First-principles data

| Formula | Symmetry | Case | measured | Method | Computed band gap [eV] |
|---|---|---|---|---|---|
| Ni₂PdCoGe₄ | No. 6 | - | - | PBE | 0.00 |
| ordered ZrSbTe₀.₅Se₀.₅ | No. 11 | pressure: 3 GPa | - | HSEsol | 0.00 |
| ordered K₀.₅Li₀.₅TaO₃ | No. 146 | +2% strain applied along the [0001] axis | - | HSE06@PBE | 4.66 |
| Li₅PS₄Cl₂ | No. 38 | +0.75% strain applied along the [010] axis | - | GW (G0W0 from PBE) | 4.73 |
| FeOCl | No. 13 | - | FeOCl (Pmmn): band gap 1.9 eV | HSE03 | 2.65 |
| In₄Cu | No. 12 | pressure: 1.5 GPa | - | RPBE | 0.00 |
| InAuMn₂ | No. 123 | - | - | PBE | 0.00 |
| TaAlO₄ | No. 36 | -3% strain applied along the [001] axis | - | PBEsol0 | 5.28 |